Computed values

bare amorphous InGaZnO4, Sn atom (bonded to 4 N, and to 2 O of the surface) of intact adsorbed Sn(NMe2)4, coverage 0.86 per nm²; PBEsol ΔSCF on r²SCAN+rVV10 geometries (remark: not checked against measurements; one small patch, and a learned potential made the glass); core-level Sn 3d5/2 binding-energy shift (relative to Sn bonded to 4 N in gaseous Sn(NMe2)4): 0.82 eV
orthorhombic ScFeB4 (space group No. 55), r2SCAN-relaxed structure, c < a < b; LAK + Boltzmann transport with a constant mean free path (remark: not checked against measurements); transverse orbital magnetoresistance Δρ/ρ (averaged over three axes, with field times mean free path at 100 T nm): 1.1 %; transverse orbital magnetoresistance Δρ/ρ (averaged over three axes, with field times mean free path at 1000 T nm): 34 %; longitudinal orbital magnetoresistance Δρ/ρ (averaged over three axes, with field times mean free path at 100 T nm): 0.33 %; longitudinal orbital magnetoresistance Δρ/ρ (averaged over three axes, with field times mean free path at 1000 T nm): 7.2 %
the Al vacancy on Al/Ru-terminated Os2Al3-type Ru2Al3(110), ideal cut; r²SCAN + transition-state theory with r²SCAN vibrations (remark: this method missed its lab check on pure metals' adatoms; its lowest form is Ru vacancy plus Ru on Al's site; this ideal face wouldn't be stable in equilibrium; uses lower magnetic states in which it wasn't relaxed); log10 of the defect's own diffusion coefficient in cm²/s at 300 °C (along [-110]): -8.5; log10 of the surface mass-transport diffusivity δD in cm³/s at 100 °C (along [-110], stoichiometric crystal): -43.1; log10 of the surface mass-transport diffusivity δD in cm³/s at 300 °C (along [-110], stoichiometric crystal): -31.4; log10 of the surface mass-transport diffusivity δD in cm³/s at 400 °C (along [-110], stoichiometric crystal): -28.1
reaction VO(OH)3(g) → VO(OH)2(g) + OH(g); ωB97M-V//ωB97X-D3(BJ) (remark: not checked against measurements; unsure, as CCSD(T) disagrees); bond dissociation energy at 0 K: 3.84 eV